Relaxed structures from a DFT study of Si on C's site next to Ti on Si's site in SiC (P63mc); 4H polytype

They can include metastable forms, forms that only their symmetry keeps from distorting, and reference structures, such as a clean host or a free molecule. Many lattices were held, and may come from another functional. Learned potentials proposed many of the starting structures, and made any amorphous part.

A supercell with the defect (47 C, 48 Si and 1 Ti atoms, charge +1, net moment 1 μB), relaxed in r2SCAN:
96
Lattice="9.2337 5.3311 0 -9.2337 5.3311 0 0 5.3311 10.0772" pbc="T T T"
Si 1.592 2.665 0.004
Si 6.13 5.284 0.006
Si -3.102 5.38 0.005
Si 0.027 5.381 0.005
Si -4.615 7.997 0.001
Si 1.537 7.997 0.001
Si 4.566 7.996 0.005
Si 0.026 10.616 0.006
Si -1.537 2.663 1.637
C 1.622 2.666 1.887
C -6.151 5.327 1.888
C 3.075 5.327 1.887
C 6.117 5.255 1.894
C -3.119 5.404 1.894
C 0.043 5.406 1.894
C -4.614 7.994 1.892
C -1.538 8.001 1.896
C 1.538 7.996 1.892
C 4.536 7.997 1.887
C 0.039 10.587 1.894
Si 0.19 1.668 2.537
Si -4.621 4.443 2.52
Si 1.547 4.443 2.519
Si 4.587 4.409 2.522
Si -1.536 4.66 2.536
Si 5.968 6.999 2.537
Si -6.114 7.097 2.519
Si 3.039 7.097 2.519
Si -3.087 7.151 2.53
Si 0.012 7.152 2.531
Si 1.57 9.741 2.523
Si -1.537 9.764 2.531
C 1.542 4.438 4.409
C -1.537 4.465 4.419
C -6.149 7.1 4.41
C -3.074 7.118 4.442
C -0.001 7.118 4.442
C 3.075 7.099 4.41
C 6.136 7.099 4.415
C -4.623 9.767 4.417
C -1.537 9.772 4.441
C 1.549 9.767 4.417
C 4.617 9.769 4.409
C 0.024 12.43 4.416
Si -3.09 5.33 5.031
Si 0.015 5.33 5.031
Si 3.075 5.329 5.038
Si -7.681 7.996 5.037
Si -4.629 7.996 5.034
Si 1.554 7.996 5.034
Si 4.606 7.996 5.036
Si 7.696 7.996 4.994
Si -3.089 10.664 5.033
Si 0.013 10.664 5.033
Si 3.083 10.66 5.038
Si -1.538 8 5.062
C 0.023 5.31 6.911
C -4.648 7.99 6.915
C 1.572 7.99 6.915
C 4.614 7.997 6.916
C 6.133 10.641 6.911
C -6.158 10.663 6.926
C -3.088 10.69 6.911
C 0.01 10.69 6.911
C 3.081 10.663 6.926
C -1.539 13.325 6.899
C 1.542 13.329 6.917
C -1.539 7.996 7.058
Si -1.539 6.08 7.521
Si -3.202 8.957 7.526
Si 0.125 8.957 7.526
Si 1.545 6.218 7.563
Si -6.179 8.893 7.563
Si 3.101 8.892 7.563
Si 6.15 8.862 7.551
Si 4.61 11.549 7.563
Si -4.634 11.569 7.559
Si -1.539 11.56 7.552
Si 1.555 11.569 7.559
Si 0.004 14.193 7.552
Ti -1.538 8 9.228
C -1.538 6.033 9.426
C 3.109 8.892 9.449
C 6.147 8.855 9.444
C -3.239 8.98 9.427
C 0.163 8.981 9.427
C -4.638 11.574 9.447
C -1.539 11.552 9.449
C 1.56 11.576 9.447
C 0.008 14.187 9.444
C 1.534 6.222 9.454
C -6.186 8.892 9.451
C 4.621 11.552 9.455
Si -6.155 10.662 10.076
Si 3.08 10.662 10.074
Si -1.538 13.328 10.075

A supercell with the defect (47 C, 48 Si and 1 Ti atoms, charge +1, net moment 1 μB), relaxed in HSE06:
96
Lattice="9.2337 5.3311 0 -9.2337 5.3311 0 0 5.3311 10.0772" pbc="T T T"
Si 1.591 2.664 0.004
Si 6.13 5.285 0.006
Si -3.101 5.38 0.005
Si 0.026 5.381 0.006
Si -4.615 7.997 0.001
Si 1.537 7.997 0.001
Si 4.566 7.995 0.005
Si 0.027 10.617 0.006
Si -1.537 2.663 1.637
C 1.622 2.666 1.887
C -6.151 5.327 1.888
C 3.075 5.327 1.887
C 6.117 5.255 1.895
C -3.119 5.405 1.895
C 0.043 5.407 1.895
C -4.614 7.994 1.892
C -1.539 8.001 1.896
C 1.537 7.996 1.893
C 4.535 7.997 1.887
C 0.039 10.586 1.895
Si 0.193 1.667 2.537
Si -4.621 4.443 2.52
Si 1.546 4.443 2.52
Si 4.587 4.409 2.523
Si -1.537 4.662 2.538
Si 5.965 6.997 2.538
Si -6.113 7.097 2.519
Si 3.038 7.097 2.519
Si -3.087 7.151 2.531
Si 0.012 7.153 2.531
Si 1.571 9.74 2.523
Si -1.538 9.764 2.532
C 1.542 4.438 4.409
C -1.537 4.465 4.419
C -6.149 7.099 4.41
C -3.073 7.118 4.442
C -0.001 7.118 4.442
C 3.075 7.099 4.41
C 6.136 7.099 4.414
C -4.623 9.767 4.417
C -1.537 9.772 4.441
C 1.549 9.767 4.417
C 4.617 9.768 4.409
C 0.024 12.43 4.415
Si -3.09 5.33 5.031
Si 0.015 5.33 5.03
Si 3.075 5.329 5.038
Si -7.681 7.996 5.036
Si -4.629 7.996 5.033
Si 1.554 7.996 5.033
Si 4.606 7.996 5.036
Si 7.696 7.996 4.994
Si -3.089 10.664 5.032
Si 0.013 10.664 5.032
Si 3.083 10.66 5.038
Si -1.538 8 5.064
C 0.024 5.31 6.911
C -4.649 7.989 6.914
C 1.572 7.99 6.914
C 4.614 7.997 6.917
C 6.132 10.641 6.911
C -6.158 10.663 6.926
C -3.087 10.691 6.911
C 0.01 10.691 6.911
C 3.081 10.663 6.926
C -1.539 13.326 6.899
C 1.542 13.329 6.917
C -1.539 7.997 7.059
Si -1.539 6.078 7.52
Si -3.203 8.957 7.524
Si 0.127 8.958 7.525
Si 1.545 6.217 7.563
Si -6.179 8.893 7.563
Si 3.101 8.892 7.563
Si 6.151 8.862 7.551
Si 4.61 11.548 7.563
Si -4.634 11.569 7.559
Si -1.539 11.561 7.552
Si 1.555 11.569 7.559
Si 0.004 14.193 7.552
Ti -1.538 8 9.218
C -1.538 6.042 9.427
C 3.108 8.892 9.449
C 6.147 8.857 9.444
C -3.233 8.976 9.428
C 0.157 8.977 9.428
C -4.636 11.573 9.447
C -1.538 11.553 9.449
C 1.559 11.576 9.447
C 0.008 14.188 9.444
C 1.535 6.221 9.454
C -6.185 8.892 9.45
C 4.62 11.552 9.455
Si -6.155 10.662 10.075
Si 3.079 10.662 10.074
Si -1.538 13.329 10.075

A supercell with the defect (47 C, 48 Si and 1 Ti atoms, charge +1, net moment 1 μB), relaxed in PBEsol:
96
Lattice="9.2337 5.3311 0 -9.2337 5.3311 0 0 5.3311 10.0772" pbc="T T T"
Si 1.59 2.662 0.007
Si -6.154 5.33 0
Si 6.129 5.286 0.009
Si -3.1 5.38 0.008
Si 0.024 5.382 0.008
Si -4.615 7.997 0.003
Si -1.538 7.999 0
Si 1.537 7.997 0.004
Si 4.567 7.993 0.007
Si 0.028 10.618 0.009
Si -1.536 2.662 1.578
C 1.619 2.668 1.889
C -6.152 5.327 1.889
C 3.076 5.328 1.888
C 6.12 5.256 1.897
C -3.119 5.401 1.896
C 0.044 5.404 1.897
C -4.615 7.994 1.893
C -1.539 8 1.897
C 1.538 7.996 1.894
C 4.539 7.999 1.888
C 0.036 10.588 1.897
Si 0.18 1.675 2.538
Si -4.621 4.442 2.52
Si 1.546 4.443 2.52
Si 4.587 4.41 2.524
Si -1.536 4.648 2.536
Si 5.979 7.004 2.537
Si -6.115 7.096 2.52
Si -3.086 7.15 2.533
Si 3.041 7.096 2.52
Si 0.01 7.152 2.533
Si 1.57 9.742 2.525
Si -1.537 9.765 2.533
C 1.544 4.438 4.41
C -1.537 4.462 4.419
C -6.15 7.099 4.41
C -3.073 7.117 4.443
C -0.001 7.118 4.443
C 3.077 7.099 4.41
C 6.139 7.102 4.415
C -4.622 9.768 4.418
C -1.537 9.772 4.442
C 1.548 9.768 4.418
C 4.616 9.769 4.409
C 0.022 12.432 4.417
Si -3.09 5.329 5.029
Si 0.015 5.329 5.03
Si 3.076 5.329 5.039
Si -7.682 7.996 5.037
Si -4.63 7.996 5.033
Si 1.554 7.996 5.034
Si 4.607 7.996 5.036
Si 7.697 7.996 4.995
Si -3.088 10.666 5.031
Si 0.013 10.665 5.032
Si 3.082 10.66 5.039
Si -1.538 8 5.064
C 0.026 5.309 6.911
C -4.65 7.987 6.915
C 1.574 7.988 6.915
C 4.615 7.997 6.917
C 6.13 10.64 6.911
C -6.157 10.662 6.927
C -3.087 10.693 6.911
C 0.009 10.693 6.911
C 3.079 10.662 6.927
C -1.539 13.327 6.9
C 1.541 13.329 6.918
C -1.539 7.996 7.053
Si -1.54 6.079 7.519
Si -3.204 8.958 7.522
Si 0.127 8.958 7.523
Si 1.545 6.217 7.565
Si -6.179 8.893 7.564
Si 3.101 8.892 7.564
Si 6.151 8.862 7.553
Si 4.609 11.548 7.565
Si -4.633 11.569 7.561
Si -1.54 11.562 7.554
Si 1.554 11.569 7.561
Si 0.003 14.194 7.554
Ti -1.539 8.001 9.193
C -1.539 6.041 9.43
C 6.147 8.857 9.445
C -3.234 8.977 9.429
C 0.157 8.978 9.431
C -4.636 11.573 9.449
C 1.559 11.576 9.449
C 0.008 14.189 9.446
C 1.535 6.221 9.456
C -6.184 8.892 9.452
C 3.107 8.891 9.45
C -1.538 11.554 9.451
C 4.62 11.551 9.456
Si 3.078 10.661 10.076

A supercell with the defect (47 C, 48 Si and 1 Ti atoms, charge +1, net moment 1 μB), relaxed in RPBE:
96
Lattice="9.2337 5.3311 0 -9.2337 5.3311 0 0 5.3311 10.0772" pbc="T T T"
Si 1.591 2.663 0.006
Si 6.129 5.285 0.008
Si -3.101 5.381 0.007
Si 0.025 5.383 0.008
Si -4.615 7.997 0.003
Si -1.538 7.998 -0.001
Si 1.537 7.997 0.003
Si 4.565 7.994 0.007
Si 0.028 10.617 0.009
Si -1.537 2.663 1.6
C 1.62 2.668 1.888
C -6.152 5.327 1.889
C 3.076 5.328 1.887
C 6.12 5.255 1.896
C -3.12 5.401 1.896
C 0.045 5.404 1.896
C -4.614 7.994 1.893
C -1.539 8 1.897
C 1.538 7.996 1.894
C 4.538 7.999 1.888
C 0.036 10.588 1.896
Si 0.183 1.673 2.538
Si -4.621 4.443 2.52
Si 1.546 4.443 2.52
Si 4.587 4.41 2.524
Si -1.536 4.652 2.536
Si 5.975 7.003 2.537
Si -6.115 7.096 2.52
Si 3.041 7.096 2.52
Si -3.086 7.15 2.533
Si 0.01 7.152 2.533
Si 1.571 9.742 2.525
Si -1.537 9.765 2.533
C 1.543 4.438 4.409
C -1.537 4.463 4.419
C -6.15 7.099 4.41
C -3.073 7.118 4.442
C -0.001 7.118 4.443
C 3.076 7.099 4.41
C 6.139 7.102 4.414
C -4.623 9.768 4.418
C -1.537 9.772 4.441
C 1.548 9.768 4.418
C 4.617 9.769 4.409
C 0.022 12.432 4.416
Si -3.09 5.329 5.029
Si 0.015 5.33 5.029
Si 3.076 5.329 5.039
Si -7.681 7.996 5.036
Si -4.629 7.996 5.033
Si 1.554 7.996 5.033
Si 4.607 7.996 5.036
Si 7.697 7.996 4.993
Si -3.088 10.666 5.031
Si 0.013 10.665 5.032
Si 3.083 10.66 5.039
Si -1.538 8 5.064
C 0.026 5.309 6.911
C -4.65 7.987 6.914
C 1.574 7.988 6.915
C 4.615 7.997 6.916
C 6.13 10.64 6.91
C -6.158 10.662 6.927
C -3.086 10.693 6.911
C 0.009 10.693 6.911
C 3.08 10.662 6.927
C -1.539 13.327 6.898
C 1.541 13.329 6.918
C -1.539 7.997 7.049
Si -1.539 6.079 7.518
Si -3.204 8.958 7.521
Si 0.126 8.958 7.523
Si 1.545 6.217 7.564
Si -6.179 8.893 7.564
Si 3.101 8.892 7.564
Si 6.151 8.862 7.553
Si 4.61 11.548 7.564
Si -4.633 11.569 7.56
Si -1.539 11.562 7.554
Si 1.555 11.569 7.561
Si 0.003 14.193 7.553
Ti -1.539 8.001 9.21
C -1.538 6.034 9.429
C 3.109 8.892 9.45
C 6.147 8.855 9.444
C -3.24 8.98 9.429
C 0.163 8.981 9.431
C -4.638 11.574 9.448
C 1.561 11.576 9.448
C 0.008 14.187 9.445
C 1.534 6.222 9.456
C -6.186 8.892 9.451
C -1.538 11.552 9.45
C 4.621 11.552 9.456
Si -6.155 10.662 10.076
Si 3.079 10.661 10.075
